Compound & Space group & Theory & Result \\
\hline
Gd5Si3 & P63/mcm & PBEsol & Gd spin magnetic moment ms 7.14 Bohr magnetons \\
Ba2GdInSe5 & Cmc21 & LDA & Gd spin magnetic moment ms 6.86 Bohr magnetons \\
GdRu2 & P63/mmc & HSE06 & Gd spin magnetic moment ms 7.23 Bohr magnetons; Ru spin magnetic moment ms 0.88 Bohr magnetons \\
GdRh2Si2 & I4/mmm & r2SCANh & Gd spin magnetic moment ms 7.18 Bohr magnetons \\
cubic Laves phase GdIr2 & - & r2SCAN+rVV10 & Gd spin magnetic moment ms 7.11 Bohr magnetons \\
Gd4GaSbS9 & Aea2 & B3LYP & Gd spin magnetic moment ms 6.98 Bohr magnetons \\
BaGd2ZnO5 & Pnma & BLYP & Gd spin magnetic moment ms 6.81 Bohr magnetons \\
gadolinium gallium garnet (Gd3Ga5O12) & - & rVV10 & Gd spin magnetic moment ms 6.83 Bohr magnetons \\
GdSi & Pnma & PBE & Gd spin magnetic moment ms 7.04 Bohr magnetons \\
huntite-type gadolinium iron borate & - & vdW-DF3-opt2 & Gd spin magnetic moment ms 6.81 Bohr magnetons; Fe spin magnetic moment ms 3.75 Bohr magnetons \\
cubic gadolinium oxide & - & r2SCAN+D3 & Gd spin magnetic moment ms 6.86 Bohr magnetons \\
GdMnO3 & Pnma & HSE06 & Gd spin magnetic moment ms 6.87 Bohr magnetons; Mn spin magnetic moment ms 3.29 Bohr magnetons \\